First-principles data

1. Sc₂Co₃Ir in #166, (101̄1) surface plane, outermost layer Sc, subsurface Co₂Ir: r2SCAN WF 2.58 eV
2. Cr₃Rh in #223, (111) surface plane, outermost layer a half layer of Cr, subsurface Rh: r2SCAN WF 4.06 eV
3. W₃Mo in #10, (011) surface plane, outermost layer a half layer of Mo, subsurface W: r2SCAN WF 4.36 eV
4. Co₄Al₃Si in #123, (001) surface plane, outermost layer Al, subsurface Co, Al and Co: r2SCAN WF 3.71 eV
5. PdSi₂ in #64, (001) surface plane, outermost layer 2 Si, subsurface Si: r2SCAN WF 4.73 eV
6. CaCu₄Al₈ in #139, (100) surface plane, outermost layer Al, subsurface Al and 4 Cu: r2SCAN WF 4.30 eV
7. Sc3ZnO in Pm-3m, (110) surface, ending in ScZnO over 2 Sc: r2SCAN WF 2.87 eV
8. La₉AlSn₂ in #123, (101) surface plane, outermost layer a half layer of La, subsurface LaAl: r2SCAN WF 2.77 eV
9. NbAu in #67, (110) surface plane, outermost layer a half layer of NbAu, subsurface NbAu: r2SCAN WF 4.33 eV
10. TmNi₄Au in #216, (111) surface plane, outermost layer 3 Ni, subsurface Tm: r2SCAN WF 4.80 eV
11. Nb₃S₅ in #1, (100) surface plane, outermost layer S, subsurface NbS, S, S, Nb and Nb: r2SCAN WF 4.98 eV
12. ZnMn₂Te₄ in #227, (100) surface plane, outermost layer 2 Te, subsurface 2 Mn: r2SCAN+rVV10 WF 5.17 eV